First-principles data

- NaSiBO₄ (P6₃): r2SCAN G 74.6 GPa, Young's modulus E 176 GPa, Poisson's ratio 0.18, D_calc 2.92 g/cm^3, bulk modulus 92.3 GPa, universal elastic anisotropy index 0.04
- Sc2NTe (R-3m): r2SCAN G 69.3 GPa, Young's modulus E 173 GPa, Poisson's ratio 0.25, D_calc 5.54 g/cm^3, bulk modulus 115 GPa, universal elastic anisotropy index 0.04
- Y3Ge7 (Cmmm): r2SCAN G 40.5 GPa, Young's modulus E 104 GPa, Poisson's ratio 0.28, D_calc 6.22 g/cm^3, bulk modulus 78.0 GPa, universal elastic anisotropy index 0.67
- Ti₄AgIn₅ (P4/mmm): r2SCAN G 50.9 GPa, Young's modulus E 128 GPa, Poisson's ratio 0.26, D_calc 7.54 g/cm^3, bulk modulus 89.6 GPa, universal elastic anisotropy index 0.42
- VSe₂F₅ (P1̄): r2SCAN+U+rVV10 G 21.2 GPa, Young's modulus E 53.1 GPa, Poisson's ratio 0.25, D_calc 4.00 g/cm^3, bulk modulus 23.8 GPa, universal elastic anisotropy index 7.9
- ZrHTeI (R3m): r2SCAN+rVV10 G 23.4 GPa, Young's modulus E 57.8 GPa, Poisson's ratio 0.24, D_calc 6.26 g/cm^3, bulk modulus 30.6 GPa, universal elastic anisotropy index 3.5
- ScMgIn (P63/mmc): r2SCAN G 39.2 GPa, Young's modulus E 97.2 GPa, Poisson's ratio 0.24, D_calc 4.62 g/cm^3, bulk modulus 62.1 GPa, universal elastic anisotropy index 0.44
- ZnCo₃O₇ (R3̄): r2SCAN+U G 46.5 GPa, Young's modulus E 124 GPa, Poisson's ratio 0.33, D_calc 5.27 g/cm^3, bulk modulus 105 GPa, universal elastic anisotropy index 6.6
- Hf2Nb3Si4 (P21/c): r2SCAN G 117 GPa, Young's modulus E 290 GPa, Poisson's ratio 0.24, D_calc 8.41 g/cm^3, bulk modulus 184 GPa, universal elastic anisotropy index 0.06
- KNH2 (P21/m): r2SCAN+rVV10 G 11.8 GPa, Young's modulus E 29.8 GPa, Poisson's ratio 0.26, D_calc 1.80 g/cm^3, bulk modulus 20.9 GPa, universal elastic anisotropy index 1.2 [experiment: density = 1.62 g/cm³]
- TaMoB₂ (Amm2): r2SCAN G 210 GPa, Young's modulus E 514 GPa, Poisson's ratio 0.23, D_calc 11.5 g/cm^3, bulk modulus 312 GPa, universal elastic anisotropy index 0.10
- SrRh₂Zn (R3̄m): r2SCAN G 31.3 GPa, Young's modulus E 83.0 GPa, Poisson's ratio 0.33, D_calc 6.72 g/cm^3, bulk modulus 74.3 GPa, universal elastic anisotropy index 6.3
- AgMg₂InS₄ (I4̄2m): r2SCAN G 17.8 GPa, Young's modulus E 48.5 GPa, Poisson's ratio 0.36, D_calc 3.51 g/cm^3, bulk modulus 59.1 GPa, universal elastic anisotropy index 1.3
- InTa₂Se₂S₂ (Imm2): r2SCAN G 27.2 GPa, Young's modulus E 68.9 GPa, Poisson's ratio 0.27, D_calc 7.17 g/cm^3, bulk modulus 43.7 GPa, universal elastic anisotropy index 4.3
- Y₃ZnIn₂ (P3̄m1): r2SCAN G 31.7 GPa, Young's modulus E 81.5 GPa, Poisson's ratio 0.29, D_calc 6.15 g/cm^3, bulk modulus 64.0 GPa, universal elastic anisotropy index 2.4
- Y2Zr (I4/mmm): r2SCAN G 22.0 GPa, Young's modulus E 56.0 GPa, Poisson's ratio 0.27, D_calc 5.00 g/cm^3, bulk modulus 40.2 GPa, universal elastic anisotropy index 1.8